Computed values

When neutral C in an interstitial position (Cᵢ) in 6R-calcium disilicide (24 atoms per supercell) is calculated with r²SCAN, the maximum host-atom displacement Δr_max is 0.643 Å. When a neutral H interstitial in InGa3Te2S2 (space group P3m1) (32-atom cell) is calculated with r²SCAN+D3(BJ), the maximum host-atom displacement Δr_max is 0.649 Å. We ran GGA-PBE on neutral interstitial S (Sᵢ) in ordered Cd₀.₆Hg₀.₄S₀.₈Se₀.₂ (space group Cm) (30 atoms per supercell) and found that its maximum host-atom displacement Δr_max is 1.529 Å. We ran GGA-PBEsol on neutral Cu in an interstitial position (Cuᵢ) in WSiC₂ (space group P6₃mc) (32 atoms per supercell) and found that its maximum host-atom displacement Δr_max is 0.759 Å. When neutral B in an interstitial position (Bᵢ) in Pt₃NiAl₄ (space group R3) (biaxial ε∥ = -0.5% in (0001) ({111} in cubic indices), 32 atoms/cell) is calculated with GGA-PBEsol, the maximum host-atom displacement Δr_max is 0.437 Å. When a neutral O vacancy (site 4 of 4) in Y2TaNbO8 (space group C2) (24-atom cell) is calculated with r²SCAN, the maximum host-atom displacement Δr_max is 0.246 Å. We ran GGA-PBEsol on neutral Li in an interstitial position (Liᵢ) in Sc₃In₄GaBAl₃N₁₂ (space group P3) (24 atoms per supercell) and found that its maximum host-atom displacement Δr_max is 0.225 Å. We ran r²SCAN on a neutral B interstitial in TiMoN2 (space group P-3m1) (36-atom cell) and found that its maximum host-atom displacement Δr_max is 0.121 Å. We ran GGA-PBEsol on neutral interstitial Ge (Geᵢ) in ordered Sn₀.₅Ge₀.₂₅Si₀.₂₅O₂ (space group C2) (24 atoms per supercell) and found that its maximum host-atom displacement Δr_max is 0.805 Å. When a neutral vacancy on the N sublattice (V_N) in InGaNAs (space group P3m1) (36 atoms per supercell) is calculated with GGA-PBE, the maximum host-atom displacement Δr_max is 0.553 Å. We ran GGA-PBEsol on neutral Li in an interstitial position (Liᵢ) in spinel germanium nitride (28 atoms per supercell) and found that its maximum host-atom displacement Δr_max is 0.257 Å. We ran GGA-PBEsol on neutral Li in an interstitial position (Liᵢ) in ordered ScGa₀.₅Al₀.₅O₃ (space group R3) (40 atoms per supercell) and found that its maximum host-atom displacement Δr_max is 0.538 Å. When a neutral Ge vacancy (site 7 of 7) in Ge7C (space group P3m1) (32-atom cell) is calculated with GGA-PBEsol, the maximum host-atom displacement Δr_max is 0.453 Å. When neutral N in an interstitial position (Nᵢ) in Na₂MnCoAs₂ (space group P4̄m2) (24 atoms per supercell) is calculated with GGA-PBE (remark: doubtful), the maximum host-atom displacement Δr_max is 0.410 Å. When a neutral O interstitial in Sc3In2N5 (space group C2/m) (30-atom cell) is calculated with GGA-PBE, the maximum host-atom displacement Δr_max is 0.571 Å. When a neutral vacancy on the B sublattice (V_B) in β-molybdenum monoboride (space group Cmcm) (28 atoms per supercell) is calculated with GGA-PBEsol, the maximum host-atom displacement Δr_max is 0.033 Å.